Simulation summary

ZrCuSi2 (P4/nmm, No. 129), biaxially strained by -3% in the (001) plane, cell otherwise fixed by LDA → density of states N(E) averaged over approximately EF ± 0.2 eV 0.362 states/eV per atom, strain energy 32.59 meV atom⁻¹, mean in-plane normal stress in the tension-positive convention -12.77 GPa
FeCo3PtNi3 (P-4m2, No. 115), +1.6% strain along [001], no Poisson relaxation by PBEsol → density of states N(E) averaged over approximately EF ± 0.2 eV 1.054 states/eV per atom, spin polarization around the Fermi energy -64.78 %, largest atomic spin magnetic moment 2.693 μB, strain energy 2.793 meV atom⁻¹, stress along the uniaxial loading direction (positive for tension) 4.974 GPa
HfWCo2 (P4/mmm, No. 123) by WC → density of states N(E) averaged over approximately EF ± 0.2 eV 0.978 states/eV per atom, mean Fermi velocity ⟨vF⟩ 2.918 10⁵ m/s
α-iron by PBEsol → density of states N(E) averaged over approximately EF ± 0.2 eV 0.954 states/eV per atom, mean Fermi velocity ⟨vF⟩ 4.144 10⁵ m/s, spin polarization around the Fermi energy 44.33 %, VRH shear modulus G 102.8 GPa, Hill Young's modulus EH 268.1 GPa, stiffness matrix element C11 327.1 GPa [expt.: shear modulus = 82 GPa (polycrystal, electrolytic), Young's modulus = 211 GPa (ferrite (bcc), 293 K, dynamic technique), C11 = 233.1 GPa (single crystal, 300 K)]
rock salt yttrium monoselenide by PBE → density of states N(E) averaged over approximately EF ± 0.2 eV 0.522 states/eV per atom, mean Fermi velocity ⟨vF⟩ 8.099 10⁵ m/s
BVC2 (P3m1, No. 156) by PBE → density of states N(E) averaged over approximately EF ± 0.2 eV 0.454 states/eV per atom
gamma-titanium aluminide (P4/mmm, No. 123) by AM05 → density of states N(E) averaged over approximately EF ± 0.2 eV 0.896 states/eV per atom, mean Fermi velocity ⟨vF⟩ 3.714 10⁵ m/s, ΔE relative to P-6m2 -159.2 meV atom⁻¹
RuNi3Ge3Si (Pm), +1.2% biaxial strain in the (001) plane by PBEsol → density of states N(E) averaged over approximately EF ± 0.2 eV 0.298 states/eV per atom, strain energy 3.094 meV atom⁻¹, mean in-plane normal stress in the tension-positive convention 3.220 GPa